| crystal | space group | system | theory | remark | surface energy [J m-2] |
|---|---|---|---|---|---|
| trigonal AlSiNTe2 (10-13) surface | #156 | - | r2SCAN+rVV10 | perhaps lowered by a distortion | 0.28 |
| orthorhombic vanadium molybdenum silicide VMo2Si6 (1 3 1) surface | #21 | - | r2SCAN meta-GGA | - | 2.08 |
| orthorhombic Nb-Pt-Zn compound Nb4PtZn2 (1 0 0) surface | #65 | - | r2SCAN meta-GGA | - | 2.35 |
| Mg3Ni3Al2 | R-3m | (12-32) surface, no spin | r2SCAN meta-GGA | - | 1.50 |
| NaCa3La3Cd6As6Se5 | P3m1 | (0001) surface | r2SCAN meta-GGA | - | 0.46 |
| PtHg | P4/mmm | (210) surface | r2SCAN meta-GGA | - | 0.87 |
| triclinic hafnium vanadium oxide HfV11O18 (1 0 -2) surface | #1 | - | r2SCAN meta-GGA | - | 1.42 |
| tetragonal iron nickel gallium antimonide FeNi12Ga2Sb (2 1 1) surface | #139 | - | r2SCAN meta-GGA | - | 2.07 |
| monoclinic SF8 (1 1 -2) surface | #12 | - | r2SCAN+rVV10 | - | 0.07 |
| cubic titanium rhodium platinum nitride Ti13Rh4Pt15N6 (1 1 0) surface | #221 | - | r2SCAN meta-GGA | - | 2.33 |
| tetragonal ReW4B2P (0 0 1) surface | #140 | - | r2SCAN meta-GGA | - | 2.33 |
| CsAlAs2Se5 | P1 | (20-1) surface | r2SCAN meta-GGA | may be polar | 0.36 |